compound & symmetry & case & method & remark & result \\
\hline
Te + Hf system (two neutral atoms in free space) & - & lowest electronic state found, spin-unrestricted & scalar-relativistic r²SCAN & spin-contaminated, so the true ground state's may differ & twice the total spin projection (2S_z) at 2.2 Å 0.00; twice the total spin projection (2S_z) at 2.4 Å 0.00 \\
a-Si₃N₄ slab terminated by NH₂ (4.3 nm⁻²) and NH (4.3 nm⁻²) & - & reaction [C11H19O2]* + MoCl5 → Cl* + [C11H19O2]MoCl4 at a full inhibitor layer of 2,2,6,6-tetramethyl-3,5-heptanedione (enol) (bound by Hthd + NH2* → C11H19O2* + NH3; 1.7 per nm²), less one molecule per cell,, 1.16 nm² cell & HSE06-D3(BJ)//r²SCAN+rVV10 & not checked against measurements; a higher saddle may lie on the way; from a constrained structure, not a true saddle; its edge-sharing tetrahedra may be unusually reactive; its electronic state is in doubt; one patch of a glass that a learned potential made; the adsorbed precursor is ionized, so this holds only at about one per cell; the reference layer relaxed to a lower form; the slab has a lower form & reaction barrier from the adsorbed state 3.87 eV \\
gas-phase reaction WO(NEtMe)4 → WO(NEtMe)3 + NEtMe & - & - & r²SCAN-D4//PBE0-D3(BJ) & not checked against measurements & bond strength as the dissociation enthalpy at T = 298 K 237.0 kJ/mol \\
substitutional hydrogen on an oxygen site, H_O, in amorphous indium gallium zinc oxide (In:Ga:Zn = 1:4:1) & - & - & HSE06 (relaxed in HSE06) & a learned potential made the glass; not checked against measurements; leaves out levels buried in the valence band; some of its traps are shallow in r2SCAN, and may ionise in a larger cell & site-to-site standard deviation of the filled Kohn-Sham defect level, q = -1 0.42 eV \\
HfO₂ (polar orthorhombic, No. 29) doped with Gd and Ta on 12.5% and 12.5% of the cation sites respectively & - & stress-free, one quasi-random Hf24Gd4Ta4O64 cell, single domain, axis 1 the long one and 3 along the polarization as counted from fluorite & r²SCAN & not checked against measurements & elastic stiffness C11 320 GPa; elastic stiffness C22 386 GPa; elastic stiffness C33 370 GPa; elastic stiffness C23 125 GPa; elastic stiffness C13 93 GPa; elastic stiffness C12 126 GPa \\
IGZO & P2/m, monoclinic & manganese dopant on a gallium site, Ga and Zn ordered in rows, charge 0, spin 2, about Cs symmetry, nucleus: O with 1 Ga at 1.87 Å, 1 Mn at 1.97 Å and 1 Zn at 1.98 Å, 1.97 Å from the atom with the most spin, mean of 2 alike & HSE06 & - & isotropic hyperfine interaction with the oxygen-17 nucleus -7.18 MHz; axial component of the ¹⁷O hyperfine tensor, (A∥ − A_iso)/2 -0.47 MHz; ¹⁷O quadrupolar coupling constant CQ 4.22 MHz; nuclear quadrupole coupling asymmetry η 0.50; spin-up minus spin-down electron count in the atom's Voronoi cell 0.059 electrons; site-projected net spin of s character (PAW sphere) 0.003 electrons \\
(CH₃)₂NNH₂* decomposition to CH₃N(CH₂)NH₂* + H* over Ru(0001) in the presence of coadsorbed ethylcyclopentadienyl (EtCp) at 1.9 nm⁻² & - & 1.59 nm² cell & harmonic transition-state theory on RPBE//rev-vdW-DF2 & any barrier to entering the layer is left out; may be too fast, as any rise to the separated fragments isn't counted & log₁₀ of the reaction probability per gas-surface collision at 300 °C, without blocking by the layer -17.1 \\
pseudomorphic Zn film on Pd(100) & - & - & PBEsol & the same calculation in r2SCAN+rVV10 missed its lab check on wetting & formation energy per atom of monolayer 1 relative to the unstrained bulk metal (negative = wetting) -1.07 eV; ΔEf (ML 2) per atom vs. unstrained bulk metal 0.06 eV; ΔEf (ML 3) per atom vs. unstrained bulk metal 0.07 eV; Δγ = (EML/sub − E_sub − N E_bulk)/A -2.28 J m⁻²; average energy per atom to desorb the whole first monolayer as free atoms 2.65 eV; overlayer-to-subsurface energy difference per atom, E_sub − E_surf, for the first ML capped by one substrate layer -0.28 eV \\